Calculated properties

Crystal  Case  Method  Remark  Result
the gas-phase abstraction WH2Cp2 + H → WHCp2 + H2  -  transition-state theory with Eckart tunneling on PW6B95-D3(BJ)//ωB97X-D3(BJ)  not checked against measurements; in ωB97M-V at 300 °C it's limited by collisions, so only an upper bound; overstated, as the saddle lies below the reactants; strong spin-orbit coupling is left out  log10 of the high-pressure-limit rate constant (cm³ molecule⁻¹ s⁻¹) at 100 °C -8.7; log10 of the high-pressure-limit rate constant (cm³ molecule⁻¹ s⁻¹) at 200 °C -8.6; log10 of the high-pressure-limit rate constant (cm³ molecule⁻¹ s⁻¹) at 300 °C -8.6; log10 of the high-pressure-limit rate constant (cm³ molecule⁻¹ s⁻¹) at 400 °C -8.5
indium gallium oxide (amorphous, 3 In per 1 Ga)  In atom (bonded to 6 O; 2.46 Å from the defect) at interstitial H (charge -1; as H on metal; nearest metals In at 1.8 Å, In at 2.2 Å, In at 2.5 Å, In at 3.0 Å and In at 3.1 Å)  HSE06 on r2SCAN geometries  such values missed their lab check, which had only other elements; a learned potential made the glass; usually not the lowest form at this charge  indium-115 quadrupolar coupling C_Q -198 MHz
isolated slab with 2 metal-atom layers built from bulk ferroelectric Pca21 Hf0.5Zr0.5O2 in the (001) orientation  polar along c, Hf and Zr ordered in alternate layers, positive face carrying 1 extra OH⁻ and negative face 1 extra H⁺ per 26 Å²  r2SCAN+rVV10  not checked against measurements; it may have no barrier to the lower form; sensitive to the arrangement of H; only metastable  E_vac(P+ face) − E_vac(P− face) 0.38 eV
O-precovered Ru(0001) (0.25 ML, hcp sites, 2×2)  F atom (bonded to 2 Ru of the surface) of reacted SF6 (split into F3S (with no bond to the surface) and 3 × F (on Ru)), areal coverage of 0.99 per square nanometer  r2SCAN ΔSCF on r2SCAN+rVV10 geometries  its lab check passed, but had no case like this; other products may be lower  F 1s core-level binding energy relative to EF (calibrated against one experimental peak) 682.92 eV